Computed values

According to DFT-r2SCAN, oxygen vacancy (V_O) in low-density amorphous InGaZnO₄ (ρ = 5.53 g/cm³) (N = 168 atoms, sample 7) (remark: a learned potential made the glass; not checked against measurements) has an activation energy for long-range migration out of the deepest trap site, charge +2 of 1.67 eV.